DFT results

[AMSET (on r2SCAN's bands)] ordered Hg0.2Cd0.8Te in R3m, no. 160: electron mobility (μe) of the cell's absorber = 1163.9 cm²/(V s), μh in the photovoltaic cell = 69.5 cm²/(V s)
[r2SCAN+rVV10] Na4Ba3P4 in Immm, no. 71: calculated electronic band gap = 0.5 eV
[r2SCAN+rVV10] ordered Mg0.5Hg0.5F2 in P21/c, no. 14: density ρ = 6.77 g cm⁻³, decomposition energy (negative if stable) = 39 meV/atom, cohesive energy (E_coh) = 3.75 eV/atom
[r²SCAN] Ca2PbSnTe4 in P4/mmm, no. 123: magnetic moment per atom = 0.0 μB/atom
[r2SCAN+U+rVV10] CuMn2O5 in C2/c, no. 15: incompressibility = 200 GPa
[diffusion Monte Carlo on cohesion (with LDA's fixed nodes, against r2SCAN)] SrMgO2 in Pnma, no. 62: DMC correction to the cohesive energy = -0.11 eV/atom
[r2SCAN, harmonic] CaZrAs2 in R-3m: r2SCAN wavenumber of the lowest Γ-point optical phonon (negative when imaginary) = 129 cm⁻¹, largest vibrational wavenumber at the Brillouin-zone centre (r2SCAN, LO shift omitted) = 230 cm⁻¹, DFT (r2SCAN) frequency of the lowest-lying period-doubling lattice mode (imaginary taken as negative) = 64 cm⁻¹, largest imaginary phonon frequency (r2SCAN, given as negative, 0 if none) = 0 cm⁻¹, highest r2SCAN phonon frequency = 246 cm⁻¹, first moment of the normalized r2SCAN phonon density of states = 161 cm⁻¹
[r2SCAN+rVV10] BaCaMgP2 in Cmc21, no. 36, (130)-oriented surface: surface energy per unit area = 0.9 J/m2
[r²SCAN] Ba2AuBi in Fm-3m, no. 225, (321)-oriented surface: surface energy per unit area = 0.5 J/m2
[r²SCAN] Ca3CdO4 in Cmmm, no. 65: heat of formation = -2.7 eV/atom
[TASK] Ba2TiO4 in I4/mmm: calculated direct–fundamental bandgap difference (TASK) = 0.21 eV
[r²SCAN] Fe5Co24 in I-43m, no. 217, (110)-oriented surface: surface energy per unit area = 2.4 J/m2
[r2SCAN+U] CsCrV2O7 in P2/c, no. 13 (remark: the magnetic order is undecided): maximum on-site magnetic moment = 2.37 μB, saturation magnetization = 0.24 T, energy gain of the FM state over the most stable alternative spin configuration = 0.0 meV per magnetic atom
[r²SCAN] YNiO3 in Pnma, no. 62, (11-2)-oriented surface: ionisation energy = 6.0 eV
[HSE06] Ba8Sb4O17 in Cm, no. 8: calculated minimum direct energy gap = 3.28 eV
[r²SCAN] Dy2OsGa3 in P63/mmc, no. 194: heat of formation = -0.7 eV/atom